First-principles data

At the MVS level, a (111) film of Mg3Ga (about 12 Å thick, with Al for the outermost Ga) (remark: doubtful: the run may have ended in a false, metastable or unconverged electronic or spin state) shows a work function φ of 3.84 eV.
According to optB88-vdW, MgCuP in F-43m, #216 has a hole conductivity effective mass (directional harmonic mean) of 0.226 mₑ.